First-principles data

Ni₅CoTe₁₂ (No. 12)
functional: r2SCAN+rVV10
electrons per atom (filled shells, Ni 3d): 8.8
band centre from the Fermi level (filled shells, Ni 3d): -2.65 eV
electrons per atom (filled shells, Co 3d): 8.0
band centre from the Fermi level (filled shells, Co 3d): -1.80 eV
electrons per atom (filled shells, Te 5s): 1.9
band centre from the Fermi level (filled shells, Te 5s): -11.75 eV

NaCN₂H (No. 57)
functional: DFT (r2SCAN)
electrons per atom (filled shells, C 2p): 2.0
band centre from the valence band top (filled shells, C 2p): -4.35 eV
electrons per atom (filled shells, N 2p): 4.0
band centre from the valence band top (filled shells, N 2p): -3.09 eV
electrons per atom (filled shells, H 1s): 0.5
band centre from the valence band top (filled shells, H 1s): -7.96 eV

LaMgZn (No. 51)
functional: DFT (r2SCAN)
electrons per atom (filled shells, La 5d): 3.0
band centre from the Fermi level (filled shells, La 5d): -1.57 eV
electrons per atom (filled shells, La 4f): 0.2
band centre from the Fermi level (filled shells, La 4f): -0.90 eV
electrons per atom (filled shells, Zn 3d): 9.9
band centre from the Fermi level (filled shells, Zn 3d): -7.26 eV

Y₃RhIr₂InSn₂ (No. 38)
functional: DFT (r2SCAN)
electrons per atom (filled shells, Y 4d): 2.1
band centre from the Fermi level (filled shells, Y 4d): -2.56 eV
electrons per atom (filled shells, Rh 4d): 8.5
band centre from the Fermi level (filled shells, Rh 4d): -2.44 eV
electrons per atom (filled shells, Ir 5d): 8.2
band centre from the Fermi level (filled shells, Ir 5d): -2.36 eV

NiRh₃B₂ (No. 12)
functional: DFT (r2SCAN)
electrons per atom (filled shells, Ni 3d): 8.8
band centre from the Fermi level (filled shells, Ni 3d): -2.11 eV
electrons per atom (filled shells, Rh 4d): 8.2
band centre from the Fermi level (filled shells, Rh 4d): -2.89 eV
electrons per atom (filled shells, B 2p): 2.4
band centre from the Fermi level (filled shells, B 2p): -4.50 eV

Tl₃Y(PO₄)₂ (No. 164)
functional: DFT (r2SCAN)
electrons per atom (filled shells, Tl 6s): 1.8
band centre from the valence band top (filled shells, Tl 6s): -2.59 eV
electrons per atom (filled shells, Tl 6p): 0.5
band centre from the valence band top (filled shells, Tl 6p): -3.03 eV
electrons per atom (filled shells, Y 4d): 1.2
band centre from the valence band top (filled shells, Y 4d): -3.73 eV

C₂₁H₁₅FO₂S (No. 4)
functional: r2SCAN+rVV10
electrons per atom (filled shells, C 2p): 2.8
band centre from the valence band top (filled shells, C 2p): -4.98 eV
electrons per atom (filled shells, H 1s): 0.7
band centre from the valence band top (filled shells, H 1s): -5.98 eV
electrons per atom (filled shells, O 2p): 4.5
band centre from the valence band top (filled shells, O 2p): -4.13 eV

Sc₂Zn₃Al₃ (No. 6)
functional: DFT (r2SCAN)
electrons per atom (filled shells, Sc 3d): 2.3
band centre from the Fermi level (filled shells, Sc 3d): -1.81 eV
electrons per atom (filled shells, Zn 3d): 9.9
band centre from the Fermi level (filled shells, Zn 3d): -7.55 eV
electrons per atom (filled shells, Al 3p): 2.7
band centre from the Fermi level (filled shells, Al 3p): -3.31 eV

LaRuGa (No. 12)
functional: DFT (r2SCAN)
electrons per atom (filled shells, Ga 4s): 1.2
band centre from the Fermi level (filled shells, Ga 4s): -6.50 eV
electrons per atom (filled shells, Ga 4p): 2.0
band centre from the Fermi level (filled shells, Ga 4p): -2.27 eV

AgZn₇Ga₄ (No. 164)
functional: DFT (r2SCAN)
electrons per atom (filled shells, Ag 4d): 9.9
band centre from the Fermi level (filled shells, Ag 4d): -5.25 eV
electrons per atom (filled shells, Zn 3d): 10
band centre from the Fermi level (filled shells, Zn 3d): -7.83 eV
electrons per atom (filled shells, Ga 4s): 1.4
band centre from the Fermi level (filled shells, Ga 4s): -6.05 eV

Sr3Au2 (R-3)
functional: DFT (r2SCAN)
electrons per atom (filled shells, Au 5d): 9.9
band centre from the Fermi level (filled shells, Au 5d): -4.74 eV

La₃AgSiSe₇ (No. 173)
functional: DFT (r2SCAN)
electrons per atom (filled shells, Se 4p): 4.6
band centre from the valence band top (filled shells, Se 4p): -2.09 eV

Hf3Cu4Si4 (Immm)
functional: DFT (r2SCAN)
electrons per atom (filled shells, Hf 5d): 3.3
band centre from the Fermi level (filled shells, Hf 5d): -2.71 eV
electrons per atom (filled shells, Cu 3d): 9.6
band centre from the Fermi level (filled shells, Cu 3d): -4.25 eV
electrons per atom (filled shells, Si 3p): 3.3
band centre from the Fermi level (filled shells, Si 3p): -4.00 eV

Ca₂GaVO₆ (No. 14)
functional: DFT (r2SCAN)
electrons per atom (filled shells, O 2p): 5.0
band centre from the valence band top (filled shells, O 2p): -2.00 eV

YSc₂ZnO (No. 123)
functional: DFT (r2SCAN)
electrons per atom (filled shells, Y 4d): 2.4
band centre from the Fermi level (filled shells, Y 4d): -1.94 eV
electrons per atom (filled shells, Sc 3d): 1.9
band centre from the Fermi level (filled shells, Sc 3d): -1.65 eV
electrons per atom (filled shells, Zn 3d): 9.9
band centre from the Fermi level (filled shells, Zn 3d): -6.84 eV

Ca2SnGe2 (P4/mbm)
functional: DFT (r2SCAN)
electrons per atom (filled shells, Sn 5s): 1.6
band centre from the Fermi level (filled shells, Sn 5s): -6.87 eV
electrons per atom (filled shells, Sn 5p): 2.9
band centre from the Fermi level (filled shells, Sn 5p): -2.60 eV
electrons per atom (filled shells, Ge 4s): 1.6
band centre from the Fermi level (filled shells, Ge 4s): -8.28 eV